Simulation summary

[r2SCAN+rVV10] Mg_2/ML-MoTe2 (ML = monolayer), energetically best arrangement flat on the substrate: shortest Mg-Mg distance within the cluster = 3.10 Å, shortest distance to a surface Te atom = 3.15 Å, net Bader charge on the cluster = 1.07 e, net Hirshfeld spin moment on the cluster = 0.0 μB, adhesion energy against the free cluster frozen in this shape (positive if bound) = 1.00 eV
[r2SCAN+rVV10] 3-atom Mg cluster on the hydroxylated α-Al2O3(0001) surface (bridging OH density 15.3 nm⁻²), energetically best arrangement flat on the substrate (remark: the flat form isn't level): shortest Mg-Mg distance within the cluster = 3.19 Å, shortest distance to a surface O atom = 2.16 Å, net Bader charge on the cluster = 0.54 e, net Hirshfeld spin moment on the cluster = 0.0 μB, adhesion energy against the free cluster frozen in this shape (positive if bound) = 1.20 eV
[r2SCAN+rVV10] Mg_4/ML-MoSe2 (ML = monolayer), energetically best arrangement flat on the substrate: shortest Mg-Mg distance within the cluster = 3.11 Å, shortest distance to a surface Se atom = 2.82 Å, net Bader charge on the cluster = 2.57 e, net Hirshfeld spin moment on the cluster = 0.0 μB, adhesion energy against the free cluster frozen in this shape (positive if bound) = 2.37 eV
[r2SCAN+rVV10] adsorbed magnesium cluster of 5 atoms on clean GaAs(110), most favorable stacked or standing-up configuration: shortest Mg-Mg distance within the cluster = 2.95 Å, shortest distance to a surface Ga atom = 2.67 Å, net Hirshfeld spin moment on the cluster = 0.1 μB, adhesion energy against the free cluster frozen in this shape (positive if bound) = 5.70 eV
[r2SCAN+rVV10] adsorbed magnesium cluster of 4 atoms on clean NiAl(110), energetically best arrangement flat on the substrate: shortest Mg-Mg distance within the cluster = 3.11 Å, shortest distance to a surface Ni atom = 2.54 Å, net Bader charge on the cluster = 4.02 e, net Hirshfeld spin moment on the cluster = 0.0 μB, adhesion energy against the free cluster frozen in this shape (positive if bound) = 7.72 eV
[r2SCAN+rVV10] a 5-atom Mg cluster on bare C54-TiSi2(001), lowest flat-lying form (remark: the thin slab distorts; the surface is metastable, as it has a lower form): shortest Mg-Mg distance within the cluster = 2.86 Å, shortest distance to a surface Si atom = 2.60 Å, net Hirshfeld spin moment on the cluster = 0.0 μB, adhesion energy against the free cluster frozen in this shape (positive if bound) = 7.46 eV
[r2SCAN+rVV10] 4-atom magnesium cluster on the (111) surface of iridium, most favorable stacked or standing-up configuration: shortest Mg-Mg distance within the cluster = 3.03 Å, shortest distance to a surface Ir atom = 2.55 Å, net Bader charge on the cluster = 3.41 e, net Hirshfeld spin moment on the cluster = 0.9 μB, adhesion energy against the free cluster frozen in this shape (positive if bound) = 7.81 eV
[r2SCAN+rVV10] a 6-atom Mg cluster on Ru(0001), with a full layer of H in fcc hollows, lowest flat-lying form: shortest Mg-Mg distance within the cluster = 2.97 Å, shortest distance to a surface H atom = 2.04 Å, net Bader charge on the cluster = 5.24 e, net Hirshfeld spin moment on the cluster = 0.0 μB, adhesion energy against the free cluster frozen in this shape (positive if bound) = 9.21 eV
[r2SCAN+rVV10] Mg_2/H:Si(100)-(2×1), each dimer atom singly H-capped, energetically best arrangement flat on the substrate: shortest Mg-Mg distance within the cluster = 3.11 Å, shortest distance to a surface H atom = 2.87 Å, net Bader charge on the cluster = 1.26 e, net Hirshfeld spin moment on the cluster = 0.0 μB, adhesion energy against the free cluster frozen in this shape (positive if bound) = 0.84 eV